Calculated properties

- double perovskite La2MnNiO6 (space group P2_1/c, no. 14), (010) facet, t_film = 10.8 Å: r2SCAN+rVV10 largest spin moment on one atom 2.738 μB
- Li4OsH6 (space group R-3c), Re substituting for Os, 1 in 4: DFT (r2SCAN) (remark: doubtful) largest spin moment on one atom 0.404 μB
- Tl2MnSiSe4 (space group I-42m), (100) surface, 4.0 Å film: PBEsol+SOC (remark: not the ground state) largest spin moment on one atom 4.238 μB, largest orbital moment on one atom, in size 0.020 μB
- MnIrCl6 (manganese iridium chloride) (space group C2, no. 5), nanosheet, thickness 1 layer: rev-vdW-DF2 largest spin moment on one atom 3.740 μB
- KRhF6 (space group R-3), (11-20) surface, 11.2 Å film: HSE12s largest spin moment on one atom 1.290 μB
- Ta2NbVN4 (tantalum niobium vanadium nitride) (space group P-6m2, no. 187), (11-20) facet, t_film = 7.2 Å: DFT-LDA largest spin moment on one atom 1.131 μB
- Sr2IrNiO6 (strontium iridium nickel oxide) (space group I4/m, no. 87): r2SCAN+rVV10 largest spin moment on one atom 1.774 μB
- Sr2FeTaO6 (strontium iron tantalum oxide) (space group P2_1/c, no. 14), (010) facet, t_film = 11.2 Å: DFT (r2SCAN) (remark: not the ground state) largest spin moment on one atom 3.996 μB
- MgNi4O8 (magnesium nickel oxide) (space group R-3m, no. 166): WC (remark: not the ground state) largest spin moment on one atom 1.544 μB
- Ta2VO6 (tantalum vanadium oxide) (space group P4_2/mnm, no. 136): Hartree-Fock (remark: not the ground state) largest spin moment on one atom 2.523 μB
- CdNiF4 (cadmium nickel fluoride), (010) surface slab, thickness ≈ 10 Å, indexed as {110} in the underlying tetragonal cell, Cl substituted for the outermost F: DFT (r2SCAN) largest spin moment on one atom 1.757 μB
- Rb2MnI6 (rubidium manganese iodide) (space group Fm-3m, no. 225), (111) facet, t_film = 12.8 Å: HISS largest spin moment on one atom 4.166 μB
- Ba3MnSb2O9 (space group P-3m1, no. 164), Mo incorporated on the Sb sublattice (Mo_Sb), 1-in-4 replacement: HSEsol (remark: doubtful) largest spin moment on one atom 4.528 μB
- MnCoTe2 (manganese cobalt telluride) (space group P-4m2, no. 115), nanosheet, thickness 1 layer: rVV10 (remark: doubtful: the cells may be in different spin or electronic states, so their differences needn't come from the stated change) largest spin moment on one atom 2.758 μB
- Cd3S2Te (space group P6_3mc, no. 186), neutral antisite Cd on the Te sublattice (Cd_Te), 48-atom supercell: DFT-LDA largest spin moment on one atom 0.000 μB
- strontium metasilicate (space group Pm-3m, no. 221), Re incorporated on the Si sublattice (Re_Si), 1-in-8 replacement: DFT (r2SCAN) (remark: doubtful) largest spin moment on one atom 1.605 μB